Computed values

compound & space group & functional & result \\
\hline
NaInO2 & R-3m & DFT (PBE) & magnetic moment 0.00 μ_B/atom \\
ScNbCo2Sb2 & I-42d & DFT (PBE) & magnetic moment 0.00 μ_B/atom \\
VMoC$_{2}$ & P6$_{3}$/mmc & DFT (r2SCAN) & ΔE$_{f}$ -0.22 eV per atom \\
Pb$_{2}$InSbO$_{6}$ & R3 & DD-r2SCANH with spin-orbit coupling & computed band gap 3.64 eV \\
LiNiFeO$_{3}$ & P3m1 & DFT (r2SCAN) & ΔE$_{f}$ -1.59 eV per atom \\
barium monoferrite (BaFe$_{2}$S$_{4}$) & - & r2SCAN+rVV10 & maximum on-site magnetic moment 3.12 μ_B; J$_{s}$ 0.00 T \\
Rb$_{3}$AlF$_{6}$ & Fm$\bar{3}$m & DFT (r2SCAN) & ΔE$_{f}$ -3.41 eV per atom \\
RhPdCd2H2 & P4/mmm & DFT (r2SCAN) & ΔE$_{f}$ -0.20 eV per atom \\
TiOsP$_{2}$ & P2$_{1}$/m & hybrid DFT (HSE06) & computed band gap 0.00 eV \\
CsYZn$_{3}$Se$_{5}$ & R3m & r2SCAN+rVV10 & ΔE$_{f}$ -1.28 eV per atom \\
PdSi$_{2}$Se$_{5}$ & Cm & r2SCAN+rVV10 & mean atomic volume 25.3 Å³ per atom \\
LuAgTe$_{2}$ & P2/m & hybrid DFT (HSE06) & computed band gap 1.47 eV \\